When antipolar orthorhombic (Pbca) ZrO2 with Y on 12.5% of the cation sites and compensating vacancies on 3.12% of the O sites, with the dopants filling adjacent cation planes in turn, normal to the polar phase's a axis (relaxed lattice, Zr₂₈Y₄O₆₂ simulation cell) is calculated with DFT (r2SCAN), the shortest edge of the pseudocubic cell is 5.106 Å, the middle edge of the pseudocubic cell is 5.142 Å and the longest edge of the pseudocubic cell is 5.275 Å.
When tetragonal-phase ZrO₂ with space group P42/nmc (pinned to the (011) surface mesh of the polar phase at +2% biaxial strain, own lowest-energy film orientation) is calculated with HSE06 on r2SCAN+rVV10 geometries (remark: not checked against measurements), the calculated band gap is 5.77 eV.
When the reaction [C2H2N3]H* + MoCl5 → [C2H2N3]MoCl4* + HCl at a full inhibitor layer of 1,2,4-triazole (bound by triazole + OH* → C2H2N3* + H2O; 2.7 per nm²), less one molecule per cell, on amorphous Al₂O₃ surface with an OH density of 7.2 nm⁻² (in-plane cell area 1.11 nm², pressure of the gas 10 Pa) is calculated with transition-state theory on r2SCAN+rVV10 (remark: not checked against measurements; an unconfirmed saddle; one patch of a glass that a learned potential made; the slab has a lower form; with estimated vibrations), the log10 of the prefactor of the reaction from the adsorbed state in s⁻¹ (400 °C) is 13.2 and the log10 of the rate constant of the reaction from the adsorbed state in s⁻¹ (400 °C) is -9.9.
When the reaction cyclo[CH(O)CH2CH2CHCHCH]* → chd* + O* on Ru(10-11) (chd: 1,3-cyclohexadiene) is calculated with harmonic transition-state theory on r2SCAN+rVV10//rev-vdW-DF2 (remark: the same calculation in rev-vdW-DF2 missed its lab check on barriers), the log10 of the forward rate constant in s⁻¹ (200 °C) is 8.1, the log10 of the forward rate constant in s⁻¹ (300 °C) is 9.1, the log10 of the forward rate constant in s⁻¹ (400 °C) is 9.9 and the log10 of the backward rate constant in s⁻¹ (300 °C, per site at unit coverages) is -1.2.
We ran transition-state theory on HSE06-D3(BJ)//r2SCAN+rVV10 on CF3C2H4SH adsorbed on methyl-terminated amorphous SiO₂ with residual OH (2.8 Si-CH₃ and 1.4 OH per nm²), a model of SiOCH (A = 1.45 nm² per cell) (remark: not checked against measurements; one patch of a glass that a learned potential made; the slab may have a lower form) and found that its Arrhenius activation energy of molecular desorption (250 °C) is 0.62 eV, its log10 of the rate constant of molecular desorption in s⁻¹ (150 °C) is 9.9, its log10 of the rate constant of molecular desorption in s⁻¹ (250 °C) is 11.3, its log10 of the rate constant of molecular desorption in s⁻¹ (350 °C) is 12.3 and its log10 of the rate constant of molecular desorption in s⁻¹ (450 °C) is 12.9.
We ran optB86b-vdW on monolayer WS₂ sandwiched between two MoS₂ monolayers in AbA BcB AbA registry (registry given bottom first, anions in caps, strained to a shared lattice constant a) (remark: not checked against measurements) and found that its lattice constant is 3.164 Å, its interlayer binding energy (per interface) is 24.97 meV/Å², its electrostatic potential step (vacuum above minus below) is 0.0 mV and its out-of-plane 2D polarization (positive upward) is 0.000 pC/m.
We ran r2SCAN+rVV10 on HfO₂ (Pca2₁) ((001) thin film under +2% epitaxial strain, equal biaxial, single-domain, Cartesian 1 along the longest lattice vector, 3 along +P with fluorite as the zero of polarization) (remark: not checked against measurements) and found that its piezoelectric constant d33,f of a clamped film (along its normal) is -5.47 pm/V.
We ran scalar-relativistic LDA on an isolated pair of neutral N and W atoms (lowest electronic state found, head-on collision, by centre-of-mass energy) (remark: not checked against measurements) and found that its distance of closest approach (at 300 eV) is 0.658 Å, its distance of closest approach (at 1000 eV) is 0.4584 Å and its distance of closest approach (at 3000 eV) is 0.3093 Å.
We ran ωB97X-D3(BJ) on gaseous COF2⁺ (doublet, cation of: carbonyl fluoride) and found that its harmonic wavenumber (mode 1 of 6 in ascending order) is 471 cm-1, its harmonic wavenumber (mode 2 of 6 in ascending order) is 562 cm-1, its harmonic wavenumber (mode 3 of 6 in ascending order) is 768 cm-1, its harmonic wavenumber (mode 4 of 6 in ascending order) is 1050 cm-1, its harmonic wavenumber (mode 5 of 6 in ascending order) is 1612 cm-1 and its harmonic wavenumber (mode 6 of 6 in ascending order) is 1638 cm-1.
We ran HSE06 on r2SCAN+rVV10 geometries on AlN in the NaCl (B1) structure containing 16.7% zinc and 8.33% tantalum on the metal sites (cell and ions relaxed to zero stress, single Al₃₆Zn₈Ta₄N₄₈ SQS cell) (remark: this method missed its lab check) and found that its calculated band gap (counting any defect levels) is 2.01 eV.
We ran r2SCAN-D4//ωB97X-D3(BJ) on the product complex of the gas-phase ligand exchange Cu(iPr-amd) + SiH2Cl2 → CuCl + SiH2ClN(C(CH3)(NCH(CH3)2))(CH(CH3)2) (singlet; iPr-amd: N,N'-diisopropylacetamidinate) (remark: not checked against measurements) and found that its enthalpy at 298 K relative to the separated reactants is -224.5 kJ/mol.
We ran DFT (r2SCAN) on an O atom (bonded to 3 In and 1 Zn; 3.63 Å from the defect) at interstitial H (charge -1; as a hydroxyl; nearest metals In at 2.5 Å, Zn at 2.7 Å, In at 2.7 Å, In at 2.8 Å and Zn at 3.1 Å) in amorphous In-Ga-Zn oxide (In:Ga:Zn = 3:1:1) (remark: such values missed their lab check; a learned potential made the glass; it may ionize in a larger cell; metals trap two of the electrons, and in HSE06 such forms are almost never as stable as charge +1) and found that its quadrupole coupling C_Q of ¹⁷O is 1.90 MHz and its field-gradient asymmetry η is 0.45.
When the vapor-phase conversion of RhCl(PF₃) into RhH₂Cl(PF₃) via H₂ oxidative addition is calculated with ωB97M-V on a saddle from the learned potential OrbMol-v2 (remark: not checked against measurements; DFT didn't confirm this saddle), the transition-state electronic energy relative to the separated reactants (singlet path, step 2 of 2) is -84.2 kJ/mol.
We ran B2GP-PLYP-D3(BJ)//ωB97X-D3(BJ) on the gas-phase ion-pair formation e⁻ + GaMeI → GaI⁺ + CH3⁻ + e⁻ (remark: not checked against measurements) and found that its thermochemical threshold energy at 0 K is 9.96 eV.
We ran ωB97M-V//ωB97X-D3(BJ) on the gas-phase dissociation ZrCpH2⁺ → ZrH2⁺ + Cp (remark: not checked against measurements) and found that its dissociation energy at 0 K is 5.28 eV.
When C on Si's site near the interface of SiO2 on 4H-SiC(1-100) (5.5 Å into the 4H-SiC from interface 1, at a site bonded to 4 C) is calculated with hybrid DFT (HSE06) (remark: one site in one model), the net spin moment (charge state 0) is 0.00 μB, the length of the C atom's shortest bond, to C (charge state 0) is 1.648 Å and the intrinsic atomic orbital (IAO) charge of the C atom (charge state 0) is 0.09 e.
We ran r2SCAN+rVV10 with HSE06 band edges on the Fᵢ defect in cubic gallium antimonide (each chemical potential set to the energy per atom of the pure element) (remark: an unsure finite-size correction; a lower state may be missing; not checked against measurements) and found that its formation energy with Fermi level in mid gap is -2.54 eV and its most stable charge with Fermi level in mid gap is -1 e.
We ran DFT (r2SCAN) on an O atom (bonded to 1 In, 1 Ga and 2 Zn; 2.51 Å from the defect) at an O vacancy holding two H (charge +2; as one H on metal and a hydroxyl; the missing O was bonded to 2 In, 1 Ga and 1 Zn; nearest metals Ga at 1.7 Å, Zn at 2.0 Å, In at 2.6 Å, In at 2.9 Å and Ga at 3.1 Å) in low-density amorphous structure of InGaZnO₄ at 5.53 grams per cubic centimetre (remark: such values missed their lab check; a learned potential made the glass) and found that its quadrupole coupling C_Q of ¹⁷O is -3.33 MHz and its field-gradient asymmetry η is 0.85.
We ran scalar-relativistic r2SCAN on a two-atom system of uncharged Mo and Pt in free space (classical trajectories on the repulsive branch of the lowest potential curve found, at the stated c.m. energy) (remark: not checked against measurements) and found that its momentum-transfer cross section (at 100 eV) is 4.96 Å², its momentum-transfer cross section (at 300 eV) is 3.35 Å², its momentum-transfer cross section (at 1000 eV) is 1.99 Å² and its momentum-transfer cross section (at 3000 eV) is 1.12 Å².
When the reaction N-H* + MoO2Br2 → N-MoO2Br* + HBr at a full inhibitor layer of acetylacetone (enol) (bound by Hacac + NH2* → C5H7O2* + NH3; 3.4 per nm²) on amorphous Si3N4 with 4.3 NH2 and 4.3 NH per nm² (1.16 nm² cell, gas at 10 Pa) is calculated with transition-state theory on r2SCAN+rVV10 (remark: not checked against measurements; a higher saddle may lie on the way; an unconfirmed saddle; its edge-sharing tetrahedra may be unusually reactive; one patch of a glass that a learned potential made; other bonds change too; the slab has a lower form; with estimated vibrations), the log10 of the reverse rate constant in s⁻¹ (400 °C) is 4.0.
We ran HSE06 ΔSCF on r2SCAN geometries on the Cdᵢ defect in diamond cubic silicon (space group Fd3̄m) (charge +2, atom: Cd with 10 Si at 2.53 to 2.82 Å, part of the defect) (remark: such values missed their lab check, which had only other elements; one k-point can split like atoms by about 0.3 eV) and found that its core-level Cd 3d binding-energy shift (relative to Cd on Si's site at charge -2) is 3.40 eV.
We ran r2SCAN+rVV10//rev-vdW-DF2 on HCOO-covered Mo(110) (in-plane cell area 1.12 nm²) (remark: lies above a mixture of thinner and denser layers in rev-vdW-DF2) and found that its mean formation energy per adsorbate (5.3 per nm², against H2O(g), CH4(g) and H2(g)) is 0.01 eV and its mean formation energy per adsorbate (8.9 per nm², against H2O(g), CH4(g) and H2(g)) is 0.59 eV.
We ran rev-vdW-DF2 on the reaction Ti(CH3)Cl* → Ti(CH3)* + Cl* on Al-terminated γ-TiAl(110) and found that its Ti-Cl distance in the transition state (breaking bond) is 3.90 Å, its magnitude of the transition state's imaginary frequency (rigid slab) is 40 cm-1, its net Bader charge on the adsorbate in the transition state is -0.82 e and its zero-point correction to the forward barrier is -0.02 eV.
When the dissociation of adsorbed SiH₄ into adsorbed SiH₃ and H on the Si-terminated C54-TiSi₂(111) surface precovered with 3.7 N(CH₃)₂/nm² (in-plane cell area 1.36 nm²) is calculated with harmonic transition-state theory on r2SCAN+rVV10//rev-vdW-DF2 (remark: the same calculation in rev-vdW-DF2 missed its lab check on clean surfaces' barriers; an adsorbed state may be short-lived; it may split as it lands; the barrier may be far too high, as the top wasn't joined to the reactant; no saddle, as the path falls straight to the products), the log10 of the forward rate constant in s⁻¹ (200 °C) is 6.2, the log10 of the forward rate constant in s⁻¹ (300 °C) is 6.9 and the log10 of the forward rate constant in s⁻¹ (400 °C) is 7.4.
We ran DD-RSH-CAM on interstitial Cl in ceria (CeO2) (space group Fm-3m) (remark: a lower state may be missing; r2SCAN misplaces the host's 4f levels; an unsure finite-size correction; this method missed its lab check) and found that its transition level above valence band (+5/+3) is 1.07 eV and its transition level below conduction band (+5/+3) is 4.07 eV.
We ran DD-PBE0 on HSE06 geometries on the Oᵢ defect in bixbyite indium oxide (charge +1, spin 1/2, about C1 symmetry, nucleus: In with 6 O at 2.08 to 2.21 Å, 3.15 Å from the atom with the most spin) and found that its quadrupole coupling eQVzz/h of ¹¹⁵In is 165 MHz and its net spin on the atom (in its Voronoi cell) is -0.001 electrons.
We ran r2SCAN+rVV10 on a short-circuited Mo(110)/wurtzite AlN(0001)/Mo(110) capacitor (10 cation planes thick, bcc Mo strained to fit the film, abrupt single-domain model, at the interface that the polarization points away from) (remark: not checked against measurements) and found that its areal density of contacts from the film's N to the electrode's Mo is 21.6 per nm², its shortest length of contacts from the film's N to the electrode's Mo is 2.16 Å, its mean length of contacts from the film's N to the electrode's Mo is 2.39 Å, its areal density of contacts from the film's Al to the electrode's Mo is 21.6 per nm², its shortest length of contacts from the film's Al to the electrode's Mo is 2.72 Å and its mean length of contacts from the film's Al to the electrode's Mo is 2.97 Å.
We ran LAK on r2SCAN geometries on In-substituted Si₃Ge (P-4m2, 2.08% of Ge atoms replaced, dopant density 2.5×10²⁰ cm⁻³) (ordered alloy supercell, periodic charge-neutral doping, pristine r2SCAN lattice constants, SOC not included) (remark: the same calculation in HSE06 missed its lab check) and found that its optical effective mass of the holes is 0.355 m_e and its unscreened plasma energy is 0.988 eV.
We ran transition-state theory with Eckart tunneling on ωB97M-V//ωB97X-D3(BJ) on the gas-phase conversion of AlF₃ to AlClF₂ via protonolysis by HCl with release of HF (remark: this method missed its lab check on rates; in ωB97M-V at 300 °C it's limited by the products' separation, so only an upper bound; overstated, as the saddle lies below the reactants) and found that its log10 of the reaction probability per collision (100 °C, high-pressure limit) is -2.8, its log10 of the reaction probability per collision (200 °C, high-pressure limit) is -2.2, its log10 of the reaction probability per collision (300 °C, high-pressure limit) is -1.9 and its log10 of the reaction probability per collision (400 °C, high-pressure limit) is -2.0.
When an In atom (bonded to 5 O; 2.79 Å from the defect) at interstitial H (charge -1; as a hydroxyl; nearest metals Zn at 2.2 Å, Zn at 2.3 Å, Zn at 2.4 Å, Zn at 2.6 Å and In at 2.8 Å) in amorphous In-Zn oxide (In:Zn = 1:3) is calculated with HSE06 on r2SCAN geometries (remark: such values missed their lab check, which had only other elements; a learned potential made the glass; it may ionize in a larger cell; metals trap two of the electrons, and in HSE06 such forms are almost never as stable as charge +1), the quadrupole coupling C_Q of ¹¹⁵In is -291 MHz.
When the aqueous conversion of [In(C7H5O2)(H2O)5]²⁺ (pentagonal bipyramidal, singlet, ligand bound by 2 carboxyl O) to [In(C7H5O2)(H2O)5]²⁺ (octahedral, singlet, ligand bound by 1 carboxyl O) (ligand, in any protonation state: benzoate) is calculated with ωB97M-V/SMD//B3LYP-D4 with 12 explicit outer waters and a learned potential's vibrations (remark: not checked against measurements; unsure by about 10 kJ/mol), the standard Gibbs energy change at 25 °C is 13.0 kJ/mol.
We ran B2GP-PLYP-D3(BJ)//ωB97X-D3(BJ) on gaseous Ti(OEt) (name: ethoxotitanium) (remark: not checked against measurements; a ground state's spin is unsure) and found that its vertical ionization energy is 6.14 eV, its adiabatic ionization energy is 5.89 eV, its vertical electron affinity is 0.63 eV and its adiabatic electron affinity is 0.72 eV.